Calculated properties

DFT-PBEsol predicts that a single Ru adatom at a square-microfacet (A-type) step on Ru(0001) with Ag occupying every third site along its edge (remark: the adatom is metastable, as it's lower once it enters or rearranges the surface; the added element's arrangement is assumed) has a distance to the nearest Ru atom (at the step's foot) of 2.45 Å, a Bader charge (at the step's foot) of -0.03 e and a magnitude of its Hirshfeld spin moment (at the step's foot) of 0.00 μB.

DFT-PBEsol gives a single Mo adatom on Ru(1 ML, pseudomorphic)/Rh(111) (remark: the added element's arrangement is assumed) a distance to the nearest Ru atom (at its lowest site) of 2.32 Å, a height above the clean surface's outermost atom (at its lowest site) of 1.68 Å, a Bader charge (at its lowest site) of 0.52 e, a magnitude of its Hirshfeld spin moment (at its lowest site) of 0.00 μB and an energy in the hcp hollow less that in the fcc hollow of -0.364 eV.